crystal; system; functional; remark; E_TS − E_IS, with the reactants adsorbed separately as the initial state [eV]
reaction Ru(acac)3* + O* → Ru(acac)2* + CH3C(O)2CHC(CH3)O* on Ru(10-11); acac: acetylacetonate; rev-vdW-DF2; "this method missed its lab check; close to its periodic image, so may depend on the cell's size; the barrier may be far too high, as the path may not begin at the reactant's lowest pose; only an estimate, as no saddle converged"; 2.46
MoCl₄* + Si* → MoCl₃* + SiCl* on Mo(110) predosed to 10.7 Si per nm²; slab cell with a surface area of 1.12 nm²; RPBE//rev-vdW-DF2; "an adsorbed state may be short-lived; the saddle has no imaginary mode on a rigid slab; the surface itself rearranges; a lower minimum lies just before the saddle"; 0.50
reaction Ir(MeCp)(cod)* + O* → Ir(cod)* + cyclo[C(CH3)(O)CHCHCHCH]* on Ir(211); cod: 1,5-cyclooctadiene; r2SCAN+rVV10//rev-vdW-DF2; "the same calculation in rev-vdW-DF2 missed its lab check; the saddle is only one stage's, and another may be higher; a much lower path may exist; DFT didn't follow the whole path"; 2.89
CH₂CH + O → C₂H₂ + OH reaction with all species adsorbed on Rh(211); -; r2SCAN+rVV10//rev-vdW-DF2; "the same calculation in rev-vdW-DF2 missed its lab check; the slab's lower magnetic state isn't used"; 1.14